First-principles data

crystal	space group	system	theory	remark	result
CaAl2Si2-type As₂BaCd₂	-	-	PET-MAD-S 1.6 (machine-learned potential)	-	bulk elastic modulus 48 GPa
C₆PbSi₃	R3m	-	rev-vdW-DF2	-	formation energy per atom 0.99 eV/atom
Si2C3	R3m	-	SCAN	-	DOS near EF (about ±0.2 eV) 0.142 states/eV per atom
Ir₂Pd₃ intermetallic	Immm	-	DFT (PBEsol)	-	maximum distance from Ir to its first-shell neighbors 2.755 Å
KNbO3	Amm2	started as Amm2	B3PW91	-	calculated band gap 3.69 eV
Cl₅INa₆	Cmmm	+1.5% biaxial (001) strain at constant perpendicular cell length	DFT (PBEsol)	doubtful	directionally averaged hole effective mass (harmonic mean) 1.311 m_0
BiVC₂ (bismuth vanadium carbide)	P6₃mc	-1.2% equibiaxial strain in (0001)	SevenNet-0+D3(BJ) (machine-learned potential)	doubtful: it relaxed to a cell whose proportions differ from the given one's by over 8%	lowest Γ-point phonon frequency excluding acoustic modes (imaginary reported as negative) -27.91 cm^-1
TiNi	P4/nmm	-	DFT-LDA	-	total DOS at the Fermi energy 1.082 states/eV per atom; average Fermi velocity 2.209 10⁵ m/s